Calculated properties

| Compound | System | Theory | Remark | Result |
|---|---|---|---|---|
| otherwise clean GaP(001)-2×4 with mixed dimers | reaction PH3(g) + Cl* → PH2* + HCl(g) (exchange with a surface group; the molecule's H atom bonds to the surface group's Cl atom, and the rest of the molecule stays on the surface) at a surface Ga atom, a neighbouring P bears H, 2.36 nm² cell | transition-state theory on r²SCAN+rVV10 | not checked against measurements; a lower path may exist; the barrier may be largely the molecule's release from another site; the products lie above the transition state | common logarithm of the reaction rate in s⁻¹ per open site under 1 Torr of reactant gas at 400 °C -1.5; common logarithm of the reaction rate in s⁻¹ per open site under 1 Torr of reactant gas at 550 °C -0.7; common logarithm of the reaction rate in s⁻¹ per open site under 1 Torr of reactant gas at 700 °C -0.1; log10 of the rate constant (s⁻¹) for reaction from the adsorbed state at 400 °C 3.3; log10 of the rate constant (s⁻¹) for reaction from the adsorbed state at 550 °C 5.0; log10 of the rate constant (s⁻¹) for reaction from the adsorbed state at 700 °C 6.1 |
| α-cristobalite SiO2(101) with 4.9 single silanols per nm² | reaction O-VOCl2* + H → O-VOCl* + HCl (ligand's removal by a hydrogen atom; following O-H* + VOCl3 → O-VOCl2* + HCl; the grafted V is bonded to one O of the surface), 1.63 nm² cell | transition-state theory on ωB97M-V//r²SCAN+rVV10 | not checked against measurements | common logarithm of the barrier-crossing frequency per free site, in s⁻¹, from the gas at 1 Torr and 100 °C 3.7; common logarithm of the barrier-crossing frequency per free site, in s⁻¹, from the gas at 1 Torr and 200 °C 4.3; common logarithm of the barrier-crossing frequency per free site, in s⁻¹, from the gas at 1 Torr and 300 °C 4.6; common logarithm of the barrier-crossing frequency per free site, in s⁻¹, from the gas at 1 Torr and 400 °C 4.9 |
| (Ba, Hf) co-substituted perovskite SrTiO3 (6 Ba on Sr sites and 6 Hf on Ti sites per 8 formula units) | a single stress-free quasirandom cell with Cm symmetry, pseudocubic lattice constants a ≤ b ≤ c | PBEsol | not checked against measurements; omits the quantum motion that keeps real SrTiO3 non-polar; includes local shifts around the defects | site-averaged Ti polar displacement δ_a 0.034 Å; site-averaged Ti polar displacement δ_b 0.034 Å; average Ti polar off-centering along c 0.157 Å |
| SiH2Cl2 adsorbed on fluorinated bixbyite In2O3(111), with 10.1 F per nm² | coverage 0.56 per nm², intact | HSE06-D3//r²SCAN+rVV10 | not checked against measurements; one of several forms of this termination; at best metastable, as a reacted form is lower in r2SCAN+rVV10 | ΔE_ads (negative means binding) -0.77 eV |
| SiBr3N(CH3)2 adsorbed on the (110) facet of tetragonal-phase MoSi2 terminated by molybdenum and silicon | - | optB88-vdW//rev-vdW-DF2 | the same calculation in rev-vdW-DF2 missed its lab check; an adsorbate has partly split | binding energy to the surface (negative if bound) -2.33 eV; formation energy referenced to gas-phase CH4, NH3, SiH4, HBr and H2 -3.41 eV |
| Al1 N1 | Ca_{Al}–B_{Al}, net charge -1 e | r2SCAN | - | Q_N (Bader, single atom at r = 1.1 Å from the defect centre) -2.28 e; Q_N (Bader, single atom at r = 2.2 Å from the defect centre) -2.29 e; Q_Al (Bader, single atom at r = 2.5 Å from the defect centre) 2.39 e; Q_Al (Bader, single atom at r = 2.6 Å from the defect centre) 2.39 e; ⟨q_Bader⟩ over 2 N atoms at 2.6 Å from the defect centre -2.35 e; ⟨q_Bader⟩ over 2 Al atoms at 3.0 Å from the defect centre 2.39 e |
| Ge(100)-(2×1), with one OH and one H on each dimer, and every OH on the same side of the row | N atom (in C6H18N3Zr; bonded to 2 C and Zr; one of 3 alike) of the adsorbed product of the step O-H* + Zr(NMe2)4 → O-Zr(NMe2)3* + HNMe2, coverage 0.78 per nm² | r²SCAN ΔSCF on r²SCAN+rVV10 geometries | not checked against measurements; the product may have lower forms | N 1s BE shift vs. N bonded to 2 C and Zr in TDMAZ vapor -0.28 eV; nitrogen 1s binding-energy shift due to initial-state effects, relative to N bonded to 2 C and Zr in an isolated TDMAZr molecule 0.67 eV; ΔE_FS, final-state part of the N 1s CLS referenced to N bound to 2 C and Zr in gaseous Zr(N(CH3)2)4 -0.95 eV |
| clean (100) facet of MgO | ordered monolayer of the amine C12H27N (R-NH2 → RNH2*, R = dodecyl), 3.25 × 10¹⁴ molecules/cm², 2 per cell | rev-vdW-DF2 | this kind of calculation missed its lab check; such tilts were far too large | average cant angle of the tails, measured from the surface normal 56 deg |
| Y-O bond breaking by HCl(aq) in Y2O3 modeled as an YF2(H2O)-OY(OH)2(H2O) cluster | microsolvated by 3 additional waters, etchant at 1 mol L⁻¹ with its components already associated, alternative to the lowest-energy path found, new group first adds to the metal | ωB97M-V/C-PCM//B3LYP-D4 | this method missed its lab check; the metal has fewer neighbors than in many solids, so may react far more easily than its film; the metal may hold too few waters; ωB97M-V's barriers on metals are below measured ones; forms with a further bridge, which can be much lower, were left out | Δ‡G at 25 °C (greatest increase from the reactants or any preceding local minimum) 92.8 kJ/mol |
| amorphous In-Ga-O with In:Ga = 1:5 | O atom (bonded to 1 In and 2 Ga at 1.84 to 2.25 Å), defect-free quenched configuration #5 | HSE06 on r²SCAN geometries | such values missed their lab check; a learned potential made the glass | ¹⁷O C_Q 5.93 MHz |
| gaseous GeH3 | name: germyl radical | binary-encounter-Bethe (BEB) theory on G0W0 levels//ωB97X-D3(BJ) | not checked against measurements | electron energy E_max at peak ionization cross section 54 eV |
| the reaction Al(N(CH3)2)3* → Al(N(CH3)2)2* + N(CH3)2* on Al-terminated RuAl(100) precovered with 16.1 O per nm² | 1.61 nm² cell | optB88-vdW//rev-vdW-DF2 | the same calculation in rev-vdW-DF2 missed its lab check on clean surfaces' barriers; the surface itself rearranges; counts from the reactant's rearranged layer; the top may be too high, as its layer is in a higher form than the reactant's; may include a further rebuilding of the surface; any barrier to entering the layer is left out; only an estimate, as no saddle converged | energy of the activated complex relative to the reactant in the gas phase -1.88 eV |